- orthorhombic OSn (Pmn2_1, orthorhombic), nanosheet, 3 layers: rev-vdW-DF2 ionization potential 5.21 eV [expt.: OSn (P4/nmm): ionisation energy = 4.65 eV (film, p-type, measured in air, photoelectron spectroscopy in air)]
- tetragonal O4SiTi (I-4m2, tetragonal): HSE06 (remark: doubtful: it includes the strain energy of another functional's geometry) energy of mixing from TiO2 and SiO2 in the I41/amd structure 51.10 meV/atom
- diamond-cubic Ge (Fd-3m): r2SCAN bulk modulus 71 GPa [expt.: bulk modulus = 75 GPa (4-coordinated)]
- monoclinic O4ScTa (C2/c, monoclinic), La_Sc center, 1 in 4: PBE lattice constant a 6.924 Å, lattice constant b 10.96 Å, lattice constant c 5.023 Å, mean distance from the doped site to its 8 nearest neighbours 2.445 Å, change in volume per atom 5.934 %
- Cd2SSe (Pmn21): Stillinger-Weber (force field) shear modulus (Hill average) 35.99 GPa, Young's modulus (Hill average) 89.25 GPa, Poisson's ratio (Hill average) 0.240, longitudinal speed of sound in a polycrystal 4.448 km/s, transverse speed of sound in a polycrystal 2.602 km/s, elastic Debye temperature 289.1 K
- rhombohedral AlGaNP(11-20) surface (R3m, rhombohedral), 6.9 Å film: PBEsol surface energy 0.52 J/m²
- orthorhombic SeTi(100) surface (Pnma, orthorhombic), 6.4 Å film: PBE density of states within about 0.2 eV of the Fermi level 0.881 states/eV per atom
- orthorhombic CdMg3SSeTe2 (Pmm2, orthorhombic): HSE03 calculated band gap 2.20 eV
- orthorhombic GeSi5W3(100) surface (Fmm2, orthorhombic), 9.1 Å film: PBEsol surface energy 2.41 J/m²
- rhombohedral CdS2Zn(11-20) surface (R3m, rhombohedral), 6.0 Å film: WC ionization potential 5.84 eV
- hexagonal AlNZr2 (P6_3/mmc, hexagonal), neutral V_Zr center, 32-atom cell: r2SCAN density of states within about 0.4 eV of the Fermi level 0.358 states/eV per atom
- monoclinic HfN6TiZr4 (Cm, monoclinic): PBE density of states within about 0.4 eV of the Fermi level 0.301 states/eV per atom